Computed values

At the r2SCAN level, an O atom (bonded to 1 Ga and 2 Zn; to 2 Ga and 2 Zn without the defect; 3.16 Å from the defect) at an O vacancy (charge +2; the missing O was bonded to 1 In, 1 Ga and 1 Zn; nearest metals Zn at 2.1 Å, In at 2.5 Å, Ga at 3.0 Å, Ga at 3.1 Å and Ga at 3.5 Å) in a-InGaZnO₄ obtained at a quenching rate of 270 K ps⁻¹ (remark: such values missed their lab check; a learned potential made the glass) shows a quadrupole coupling C_Q of ¹⁷O of 4.87 MHz and a field-gradient asymmetry η of 0.80.

According to HSE06 on r2SCAN geometries, an O atom (bonded to 4 Zn; 3.81 Å from the defect) at an O vacancy (charge +2; the missing O was bonded to 4 Zn; nearest metals Zn at 2.0 Å, Zn at 2.4 Å, Zn at 2.4 Å, Zn at 2.5 Å and Zn at 3.2 Å) in amorphous In-Zn oxide (In:Zn = 1:5) (remark: such values missed their lab check; a learned potential made the glass; includes a lasting rearrangement of the glass) has a quadrupole coupling C_Q of ¹⁷O of 2.20 MHz.